DFT results

* gaseous SiHMe2Cl, name: chlorodimethylsilane: B2GP-PLYP-D3(BJ)//ωB97X-D3(BJ) (remark: the ion is at best metastable) adiabatic electron affinity -0.80 eV
* TiN(001)/m-HfO₂(010)/TiN(001) stack, Hf atom (bonded to 7 O at 2.06 to 2.35 Å and 1 N at 2.68 Å; 2.7 Å into the monoclinic HfO2(010) from the electrode's outer plane) in a stack: r²SCAN ΔSCF (remark: atoms' shifts narrowly missed their lab check; one small model of the interface; the stack has a lower, rebuilt form; a final state screened by an electron from the metal, up to 1 eV under the poorly screened one; the oxide's binding energies are probably too high) difference of the Hf 4f binding energy from that of gaseous HfF4 (the solid's counted from the Fermi level, and the gas's from the vacuum level) -7.78 eV
* the gas-phase dissociative electron attachment e⁻ + RhF4 → RhF3 + F⁻: B2GP-PLYP-D3(BJ)//ωB97X-D3(BJ) (remark: not checked against measurements) thermochemical threshold energy at 0 K -0.63 eV
* Al [Fm-3m], B trapped at a vacancy, vacancies in equilibrium, under 1 bar each of B2H6 and H2, if no compound forms: PBEsol on rescaled r²SCAN geometries (remark: not checked against measurements) log10 of the solubility in B atoms per host atom (100 °C) -20.9, log10 of the solubility in B atoms per host atom (400 °C) -8.9, log10 of the solubility in B atoms per host atom (800 °C) -3.2
* (001)-oriented SrMoO₃/P4mm-KNbO₃/SrMoO₃ heterostructure with SrO-terminated electrodes under short-circuit boundary conditions, 17 cation planes thick, ending in NbO2, cubic perovskite SrMoO3 strained to fit the film, abrupt single-domain model: PBEsol with a finer k-mesh on r²SCAN+rVV10 geometries (remark: the same calculation in r2SCAN+rVV10 missed its lab check; sensitive to the k-mesh; carriers spilled into the film in r2SCAN+rVV10, so barriers and fields reflect a pinned band edge, not the interface; rough, as the potential in the film isn't linear; includes any change in the interface's bonding) change in the electron barrier on polarization switching (pointing away from the electrode minus toward it) 0.06 eV
* reaction 3 Mo(CO)6(g) + 2 SiH2I2(g) → Mo3Si(s) + SiI4(g) + 18 CO(g) + 2 H2(g): r²SCAN+rVV10//rev-vdW-DF2 (remark: this method missed its lab check, putting depositions too far uphill) electronic reaction energy 14.29 eV, reaction free energy with each gas at 1 bar (200 °C) 2.68 eV, reaction free energy with each gas at 1 bar (300 °C) 0.48 eV, reaction free energy with each gas at 1 bar (400 °C) -1.69 eV
* In-Zn-O in the amorphous phase (In:Zn at. ratio 1:5), O atom (bonded to 1 In and 2 Zn; 3.60 Å from the defect) at interstitial H (charge -1; as H on metal; nearest metals Zn at 1.6 Å, In at 2.1 Å, Zn at 2.6 Å, Zn at 3.2 Å and Zn at 3.2 Å): DFT (r2SCAN) (remark: such values missed their lab check; a learned potential made the glass; usually not the lowest form at this charge; the sign means little, as η is near 1) quadrupole coupling C_Q of ¹⁷O 3.56 MHz, field-gradient asymmetry η 0.90
* conversion of surface-bound Zn(C₂H₅)₂ and MoF₆ into surface-bound Zn(C₂H₅)₂F and MoF₅ on Mo(110): harmonic transition-state theory on r²SCAN+rVV10//rev-vdW-DF2 (remark: the same calculation in rev-vdW-DF2 missed its lab check on barriers; an adsorbed state has a lower form, perhaps behind a barrier; the path may rise further; only an estimate, as no saddle converged; further bonds break past the saddle) log10 of the forward rate constant in s⁻¹ (200 °C, per site at unit coverages) 12.2, log10 of the forward rate constant in s⁻¹ (300 °C, per site at unit coverages) 12.2, log10 of the forward rate constant in s⁻¹ (400 °C, per site at unit coverages) 12.2